## Cl_O in amorphous In-Ga-Zn-O (In:Ga:Zn = 4:2:3), at an O site originally bonded to In at 2.10 Å, In at 2.11 Å, In at 2.18 Å
HISS results
remark: a learned potential made the glass; not checked against measurements; one site in one model; may include the glass's own relaxation; includes a lasting rearrangement of the glass
trap depth Ec − Et (−/+): -0.68 eV

## amorphous In-Ga-Zn-O (In:Ga:Zn = 1:3:6), O atom (neighbours Ga at 1.81 Å (which has 4 O), Zn at 1.96 Å (5 O), In at 2.11 Å (6 O)), defect-free, quenched sample 6
HSE06 ΔSCF on r²SCAN geometries results
remark: not checked against measurements; a learned potential made the glass
ΔBE(O 1s) relative to the O mean in the defect-free film: -0.35 eV

## gas-phase dissociative ionization e⁻ + TeMe(NEt2) → Te(NEt2) + CH3⁺ + 2 e⁻
B2GP-PLYP-D3(BJ)//ωB97X-D3(BJ) results
remark: not checked against measurements
minimum energy thermochemically required for the reaction at 0 K: 11.73 eV

## indium zinc oxide (amorphous, 1 In per 5 Zn), Zn atom (bonded to 4 O; 2.59 Å from the defect) at interstitial H (charge -1; as a hydroxyl; nearest metals Zn at 2.5 Å, Zn at 2.6 Å, Zn at 2.6 Å, Zn at 2.7 Å and In at 2.7 Å)
r2SCAN results
remark: such values missed their lab check; a learned potential made the glass; it may ionize in a larger cell; metals trap two of the electrons, and in HSE06 such forms are almost never as stable as charge +1; includes a lasting rearrangement of the glass
⁶⁷Zn quadrupole coupling constant (C_Q): 20.0 MHz
EFG asymmetry parameter η: 0.60

## amorphous InGaZnO4 of low density (5.53 g/cm³), O atom (bonded to 1 In, 1 Ga and 1 Zn; 3.07 Å from the defect) at interstitial H (charge +1; as a hydroxyl; nearest metals Ga at 2.3 Å, Zn at 2.3 Å, Zn at 2.7 Å, Ga at 2.8 Å and In at 3.0 Å)
r2SCAN results
remark: not checked against measurements; a learned potential made the glass; without the cell's charged background, about 0.2 eV higher per unit of positive charge; with the core hole its sign may differ
initial-state ΔBE(O 1s) vs. the O mean in the defect-free film: 0.34 eV
initial-state contribution to the O 1s binding energy shift, referenced to the same atom with no defect present: -0.07 eV

## reactant complex of the protolysis reaction VOCl3 + HN(CH3)2 → VO(N(CH3)2)Cl2 + HCl in the gas phase, singlet
PBE0-D3(BJ)//ωB97X-D3(BJ) results
remark: not checked against measurements
relative enthalpy at 298 K (vs. separated reactants): -78.1 kJ/mol

## [Co(C6H8N3O2)(H2O)3]+ in water, octahedral, quartet, ligand bound by 1 amine N, 1 carboxyl O and 1 ring N, protonated at ring N; ligand, in any protonation state: L-histidinate
ωB97M-V/SMD//B3LYP-D4 with no outer waters results
Wiberg index of the cobalt–carboxyl oxygen bond: 0.19
Wiberg bond order of the Co–N(ring) bond: 0.22
Co-N(amine) bond order (Wiberg): 0.20
smallest WBI between Co and a coordinated water molecule: 0.13
WBI_max(Co–OH₂): 0.15

## V at the coincidence interface of Cu(111) with Ti-terminated TiN(111), most stable site, one solute atom per 0.66 nm², matched at 4:3 surface cells, rotated by 30°, TiN strained by -2.4% and -2.4%
r2SCAN results
remark: an idealized interface, with no sites tried inside the TiN
minimum V-Ti distance from the solute: 2.45 Å
minimum V-Cu distance from the solute: 2.48 Å
Bader charge of solute V: 0.66 e
magnetic moment of the V solute (Hirshfeld): 1.79 μ_B
V_Vor(V solute): 12.8 Å^3

## hydroxylated hexagonal La2O3(0001) (10.0 OH/nm²), surface O atom (bonded to H and 3 La; 0.3 Å below the adsorbate-free surface's top heavy atom; one of 2 alike) beside reacted SiCl4 (split into Cl3Si (on O) and Cl (on La)), coverage 0.83 per nm²
PBEsol ΔSCF on r²SCAN+rVV10 geometries results
remark: its lab check passed, but had no case like this; one of several forms of this termination; the surface is metastable, as it has a lower form; the substrate's O line converged slowly; other products may be lower; a little less sure, as it converged slowly
O 1s relative binding energy (substrate line set to zero): 1.90 eV

## bixbyite Dy2O3, interstitial Au
r2SCAN results
remark: this charge state isn't settled
net atomic charge of Au from Bader analysis, defect charge state -2: -1.11 e

## gas-phase dissociative ionization e⁻ + Ge(OH)(iPr-amd) → Ge(OH)⁺ + iPr-amd + 2 e⁻, iPr-amd: N,N'-diisopropylacetamidinato
B2GP-PLYP-D3(BJ)//ωB97X-D3(BJ) results
remark: not checked against measurements
minimum energy thermochemically required for the reaction at 0 K: 10.74 eV

## the aqueous cleavage of the Si-O bond of Si(OSiH3)2(OCH3)-OSiH3 (a cluster model of SiO2) by H3PO4, 3 further explicit waters, etchant at 1 mol/L, associative path
PBE0-D3(BJ)/SMD//B3LYP-D4 results
remark: this method missed its lab check
relative Gibbs energy of the pre-reactive complex (25 °C, separated reactants as zero): 20.9 kJ/mol
G(TS1) − G(separated reactants) for Si–O formation at 25 °C: 59.6 kJ/mol
ΔG for forming the first intermediate, an adduct, from the separate reactants at 25 °C: 51.3 kJ/mol
relative Gibbs energy of TS2 (hydrogen transfer, 25 °C, separated reactants as zero): 73.4 kJ/mol
relative free energy at 25 °C of the adduct formed as the second intermediate, with the sum of the isolated reactants set to zero: 70.0 kJ/mol
G(INT3, adduct) − G(separated reactants) at 25 °C: 74.7 kJ/mol

## amorphous In-Ga-Zn-O (In:Ga:Zn = 1:2:1), H atom (neighbours Zn at 1.69 Å (which has 4 O), Ga at 1.88 Å (4 O); nearest O at 2.47 and 2.49 Å) at interstitial H (charge -1; as H on metal; nearest metals Zn at 1.7 Å, Ga at 1.9 Å, Zn at 2.4 Å, Ga at 2.5 Å and In at 3.4 Å)
LAK on r²SCAN geometries results
remark: such values missed their lab check, which had only other elements; a learned potential made the glass; usually not the lowest form at this charge
C_Q (e²qQ/h) of ²H: -0.039 MHz
EFG asymmetry parameter η: 0.89

## mono-H-terminated Ge(100)-(2×1) (one H bonded to each dimer atom) following adsorption of 4.7 HCl per nm², removal of one surface atom as GeCl2(g), 1.28 nm² cell
r²SCAN+rVV10 results
remark: not checked against measurements; a rebuilt layer, which a real surface needn't reach; an upper bound
removal energy at the easiest site found, with any ligands taken from the surface: 1.07 eV

## interstitial Cl near the interface of HfO2/SiO2 on Si(001) (model 2), 1.7 Å into the amorphous SiO2 from interface 4, the lower (001) face of Si against SiO2, bonded to 1 Si at charge +1, bonded to 1 Hf + 1 Si at charge -1
HSE06 results
remark: one site in one model; its rebonding leaves an atom further out short of a bond; not converged with the cell's size; this method missed its lab check
E − Ev of Si for the vertical 0 → +1 transition: 0.11 eV
Franck-Condon relaxation energy in charge state +1 after the vertical transition from 0: 0.15 eV
mass-weighted displacement ΔQ between charge states +1 and 0: 2.2 amu^½ Å

## zinc blende Si0.5Ge0.5 (F-43m), complex of interstitial O and interstitial O, an ordered alloy, charge 0, Cs symmetry, local vibrational mode: the 3rd highest of 7, shared by the defect's O and O
PBEsol at r²SCAN's lattice results
harmonic mode frequency ω (64-site supercell, Brillouin zone sampled at one point): 576 cm-1

## SiH2I2* dissociation to SiH2I* + I* over I-precovered (5.6 nm⁻²), Si-terminated tetragonal MoSi2(112), 1.24 nm² cell
rev-vdW-DF2 results
remark: not checked against measurements; the surface itself rearranges; the layer rearranges into a higher form than its reference, and a lower one may exist; an adsorbed state may be short-lived; the search may have missed a lower arrangement of the layer
reaction energy with each species adsorbed separately: 0.43 eV

## indium zinc oxide (amorphous, 1 In per 2 Zn), O atom (bonded to 2 In and 2 Zn; 2.87 Å from the defect) at an O vacancy (charge 0; the missing O was bonded to 1 In and 3 Zn; nearest metals Zn at 1.7 Å, In at 2.4 Å, Zn at 2.4 Å, Zn at 2.7 Å and Zn at 3.0 Å)
r2SCAN results
remark: not checked against measurements; a learned potential made the glass; with the core hole its sign may differ
initial-state ΔBE(O 1s) vs. the O mean in the defect-free film: 0.50 eV
initial-state contribution to the O 1s binding energy shift, referenced to the same atom with no defect present: 0.34 eV

## orthorhombic HfSi2 (hafnium silicide) (Cmcm)
RPBE on rescaled r²SCAN geometries results
remark: not checked against measurements
bulk ballistic conductance per unit area along [1-10] at 300 K: 0.250 ×10¹⁵ S/m²

## loss of one H atom from adsorbed CCHCH2CHC to the Pt(111) surface, leaving CCHCHCHC* and H*
r²SCAN+rVV10//rev-vdW-DF2 results
remark: not checked against measurements
reaction energy with each species adsorbed separately: 0.21 eV

## shorted capacitor of tetragonal (P42/nmc) Hf0.5Zr0.5O2 (100) between RuAl(110) electrodes, 8 cation planes thick, ordered alloy, clamped to the polar phase's lattice, pseudocubic indices, fourfold axis in the plane along the polar phase's long axis, CsCl-type RuAl strained to fit the film, abrupt single-domain model, at the wider of its two interfaces
r²SCAN+rVV10 results
remark: not checked against measurements
interlayer spacing between the last cation layer of the film and the first electrode layer: 2.56 Å
buckling of the interfacial electrode plane: 0.53 Å
Q_Bader/A of the electrode's nearer half: 2.61 e/nm²
average atoms-in-molecules (AIM) charge q(O) of the film's outermost oxygen: -1.41 e
maximum protrusion of film oxygen beyond the film's outermost cations: 1.47 Å

## clean AlN(10-10) surface, surface Al atom (bonded to 3 N, and to N of the adsorbate; level with the adsorbate-free surface's top heavy atom) beside intact adsorbed Hf(NEtMe)4, coverage 0.59 per nm²
r²SCAN+rVV10 results
remark: partly dissociated, with a bond stretched by over 18%; at best metastable, as a reacted form is lower
shortest Al–N bond length: 1.87 Å
longest Al-N bond distance: 1.90 Å
Al–N bond length to the adsorbate: 1.92 Å

## solid Fe(C8H7)(C5H5) (C8H7 has SMILES CC#Cc1ccc[cH-]1), molecular crystal, space group P-1, 4 formula units per primitive cell
rev-vdW-DF2 results
remark: this method missed its lab check on differences between like compounds; melting and decomposition are ignored; this method overstates metal-organics' vapor pressures, on average over tenfold; this functional's sublimation energies depend on the pseudopotentials
decimal logarithm of the saturated vapour pressure in Pa at 25 °C: -0.7
decimal logarithm of the saturated vapour pressure in Pa at 75 °C: 1.7
decimal logarithm of the saturated vapour pressure in Pa at 125 °C: 3.4
equilibrium sublimation temperature at p = 1 Torr: 360 K

## amorphous SiO2 surface carrying 4.1 × 10¹⁴ OH/cm², band of the O-H stretch of hydrogen-bonded OH bonded to Si (the highest in wavenumber of 3 such; one mode per cell) at the reacting site after the step O-H* + SiMe3(OMe) → O-SiMe2(OMe)* + CH4, 1.5 nm² cell
r²SCAN+rVV10 results
remark: one small patch, and a learned potential made the glass; the product may have lower forms
mean bond length ⟨r⟩ of the stretching bonds: 0.979 Å
bond-parallel Cartesian force constant k∥ between the two bonded atoms: 41.1 eV/Å²
length of the H···O hydrogen bond: 1.82 Å